Within r2SCAN+rVV10, Ge_S in hawleyite (CdS) (1 in 16) is found to have a total spin magnetic moment of the cell of 2 μB and a max. atomic spin moment m_s of 0.512 μB.